Computed values

r2SCAN run on La₄CoIn₃ (P4/mmm) finished: interband ε2 (0.5 eV) = 53, interband ε2 (0.75 eV) = 43, interband ε2 (1 eV) = 29, interband ε2 (1.25 eV) = 27, interband ε2 (1.5 eV) = 27, interband ε2 (2 eV) = 26
r2SCAN run on SrAl₃ (Pmmn) finished: interband ε2 (0.5 eV) = 40, interband ε2 (0.75 eV) = 29, interband ε2 (1 eV) = 38, interband ε2 (1.25 eV) = 39, interband ε2 (1.5 eV) = 28, interband ε2 (2 eV) = 25
r2SCAN run on Sc6Ag5In (Cmmm) finished: interband ε2 (3 eV) = 8.0, interband ε2 (5 eV) = 7.8
r2SCAN run on Pr₂AuP₃ (Pnma) finished: interband ε2 (3 eV) = 15, interband ε2 (5 eV) = 9.4
r2SCAN run on ScW₄Mo₅ (P4/mmm) finished: interband ε2 (3 eV) = 21, interband ε2 (5 eV) = 19
r2SCAN run on titanium tin carbide MAX phase finished: interband ε2 (0.5 eV) = 29, interband ε2 (0.75 eV) = 43, interband ε2 (1 eV) = 22, interband ε2 (1.25 eV) = 17, interband ε2 (1.5 eV) = 17, interband ε2 (2 eV) = 17
r2SCAN run on Rh2SnSb (Pmc21) finished: interband ε2 (0.5 eV) = 7.1, interband ε2 (0.75 eV) = 14, interband ε2 (1 eV) = 25, interband ε2 (1.25 eV) = 27, interband ε2 (1.5 eV) = 24, interband ε2 (2 eV) = 22
r2SCAN+rVV10 run on Sr₂Ag₄BiSb₃ (P4̄m2) finished: interband ε2 (0.5 eV) = 31, interband ε2 (0.75 eV) = 17, interband ε2 (1 eV) = 8.5, interband ε2 (1.25 eV) = 6.1, interband ε2 (1.5 eV) = 4.9, interband ε2 (2 eV) = 12